Crystal	Symmetry	Case	Functional	Remark	Result	experimental value
Cd2ZnS2Se	Imm2	(010) surface, 6.1 Å film	HSE06@PBE	-	IP 6.2 eV	-
TiFe6Ge6	P6/mmm, No. 191	-	DFT-PBE	-	lattice constant a 5.024 angstrom; lattice parameter c 8.066 angstrom	a = 5.024, c = 8.01 Å (Fe3Mn4Ge6 type, polycrystal, X-ray diffraction)
beta-diniobium nitride	-	-	PET-MAD-S 1.6 (machine-learned potential)	-	average volume per atom 14 Å3/atom	-
SnSi2Ge3	I-4m2	(100) surface, 4.0 Å film, hydrogen-capped	PBE0@PBE	-	IP 5.4 eV	-
C15 HfZn2	-	-	DFT-PBE	doubtful	density of states within about 0.4 eV of the Fermi energy 0.903 states/eV per atom	-
C49 hafnium disilicide	-	-	DFT-PBEsol	-	density of states within about 0.4 eV of the Fermi energy 0.260 states/eV per atom	-
ZnHgSTe	P3m1, No. 156	neutral Hg monovacancy, 36-atom host supercell	DFT-PBEsol	-	theoretical HOMO-LUMO gap 0.000 eV	-
Na3Ag5Se4	P-43m, No. 215	-	DFT-r2SCAN	-	mass density 5.676 g/cm3; mean nearest-neighbor separation 2.796 angstrom; lattice constant a 6.466 angstrom; mean bond length at the Na site for 4-fold coordination 2.804 angstrom; mean bond length at the Ag site for 4-fold coordination 2.797 angstrom	-
Ta2V	I4/mmm, No. 139	-	DFT-PBEsol	-	average volume per atom 16 Å3/atom	-
zinc blende SiGe(110)	-	H-passivated thin film, t = 4.0 Å	HSE06@PBE	-	IP 5.4 eV	-
Hf5ZrCN5	P1, No. 1	O replacing C, 1/4 substitution	DFT-PBEsol	-	density of states within about 0.4 eV of the Fermi energy 0.289 states/eV per atom	-
θ-alumina(100)	-	17.4 Å thick layer	DFT-PBEsol	-	CBM depth below vacuum 2.7 eV	Al2O3 (phase not stated): electron affinity 1.35 eV
LuInO3(10-11)	R-3, No. 148	9.2 Å thick layer	SevenNet-l3i5 (machine-learned potential)	-	surface energy 1.6 J m-2	-
B1 scandium nitride	-	-	PET-OMat-S (machine-learned potential)	-	formation energy per atom -2.0 eV per atom	formation enthalpy -285 kJ/mol (298 K)
Ge2SSe3	C2	neutral S-on-Se antisite (site 2 of 2), 48-atom cell	DFT-r2SCAN	-	theoretical maximum gap around the Fermi energy 2.159 eV; theoretical HOMO-LUMO gap 2.159 eV	-
FeNi3B2(110)	Fmm2, No. 42	3.6 Å thick layer	DFT-PBE	-	density of states within about 0.2 eV of the Fermi energy 0.830 states/eV per atom; spin polarisation in the vicinity of the Fermi level -45.00 %; largest atomic spin magnetic moment 2.508 Bohr magnetons	-